Computed values

Task: estimate the AMSET without the carriers' screening of phonons (r2SCAN's bands fitted to HSE06's, with spin-orbit coupling) result for CuGaSnTe<sub>4</sub> (space group I-4) (temperature: 600, bands: hse06, carriers: electrons, doping: 19).
Answer: rate at which polar phonons scatter electrons in the pure crystal at 600 K 43.0 per ps and Seebeck coefficient with 10¹⁹ electrons per cm³ at 600 K by AMSET -330 μV/K

Q: What does AMSET without the carriers' screening of phonons (r2SCAN's bands fitted to HSE06's, with spin-orbit coupling) give for RbGaSb<sub>4</sub> (space group Pnma) (temperature: 600, bands: hse06, carriers: electrons, doping: 19)?
A: The rate at which polar phonons scatter electrons in the pure crystal at 600 K is 28.8 per ps and the Seebeck coefficient with 10¹⁹ electrons per cm³ at 600 K by AMSET is -252 μV/K.

Q: What does AMSET without the carriers' screening of phonons (r2SCAN's bands fitted to HSE06's, with spin-orbit coupling) give for Sn<sub>2</sub>GeTe<sub>3</sub> (space group P3m1) (temperature: 600, bands: hse06, carriers: electrons, doping: 19)?
A: The rate at which polar phonons scatter electrons in the pure crystal at 600 K is 39.5 per ps and the Seebeck coefficient with 10¹⁹ electrons per cm³ at 600 K by AMSET is -312 μV/K.

Q: What does AMSET without the carriers' screening of phonons (r2SCAN's bands fitted to HSE06's, with spin-orbit coupling) give for CdZnSb<sub>2</sub> (space group Pca2<sub>1</sub>) (temperature: 600, bands: hse06, carriers: electrons, doping: 19)?
A: The rate at which polar phonons scatter electrons in the pure crystal at 600 K is 27.4 per ps and the Seebeck coefficient with 10¹⁹ electrons per cm³ at 600 K by AMSET is -323 μV/K.